First-principles data

r2SCAN with HSE06 band edges run on Fe2As/β-Ga2O3(100) Schottky junction (remark: this method failed its lab check) finished: φ_Bn = 0.95 eV, φ_Bp = 3.23 eV
r2SCAN with HSE06 band edges run on LaGa2/AlGaN2(0001) Schottky junction (remark: this method failed its lab check) finished: φ_Bn = 0.94 eV, φ_Bp = 3.25 eV
r2SCAN+rVV10 with HSE06 band edges run on Pm-3m TbZn(100) on P42/nmc HfO2(001) (remark: this method failed a lab check: a barrier's change between two metals on one substrate; 4f levels left out) finished: φ_Bn = 1.44 eV, φ_Bp = 4.86 eV
r2SCAN+rVV10 with HSE06 band edges run on P63/mmc RhTe(10-10) on Pnma SrGd2O4(001) (remark: this method failed a lab check: a barrier's change between two metals on one substrate; 4f levels left out) finished: φ_Bn = 2.57 eV, φ_Bp = 2.52 eV